Simulation summary

a 5-atom Ta cluster on bare ZrN(100), lowest flat-lying form by r2SCAN+rVV10 (remark: the program warned about an electronic state) → minimum Ta-Ta interatomic distance in the cluster 2.60 Å, shortest interatomic distance to N in the surface 1.99 Å, net atomic charge summed over the cluster, Bader method 0.17 e, total Hirshfeld spin moment of the cluster 2.7 μB, metal–support adhesion energy of the whole cluster, with the free cluster held in its adsorbed shape (positive if bound) 18.33 eV
a 2-atom Ta cluster on W(110), with half a layer of O in threefold hollows (2×1), lowest form found, including any reaction with the surface by r2SCAN+rVV10 (remark: it reacts with the surface, and a lower structure may well be missing) → minimum Ta-Ta interatomic distance in the cluster 2.81 Å, shortest interatomic distance to O in the surface 1.87 Å, net atomic charge summed over the cluster, Bader method 2.63 e, total Hirshfeld spin moment of the cluster 0.0 μB, metal–support adhesion energy of the whole cluster, with the free cluster held in its adsorbed shape (positive if bound) 13.71 eV
adsorbed Ta5 cluster on an α-cristobalite SiO₂(101) slab with areal densities of 2.4 nm⁻² for OSi(CH3)3 and 2.4 nm⁻² for OH, lowest-energy flat-lying configuration by r2SCAN+rVV10 (remark: may include a change of the surface itself; an atom lies within the surface; the flat form isn't level) → minimum Ta-Ta interatomic distance in the cluster 2.40 Å, shortest interatomic distance to H in the surface 2.01 Å, net atomic charge summed over the cluster, Bader method 1.67 e, total Hirshfeld spin moment of the cluster 0.9 μB, metal–support adhesion energy of the whole cluster, with the free cluster held in its adsorbed shape (positive if bound) 3.63 eV
tantalum cluster containing 4 atoms, supported on platinum(111), lowest-energy 3D or upright configuration by r2SCAN+rVV10 → minimum Ta-Ta interatomic distance in the cluster 2.60 Å, shortest interatomic distance to Pt in the surface 2.49 Å, net atomic charge summed over the cluster, Bader method 3.16 e, total Hirshfeld spin moment of the cluster 1.7 μB, metal–support adhesion energy of the whole cluster, with the free cluster held in its adsorbed shape (positive if bound) 16.16 eV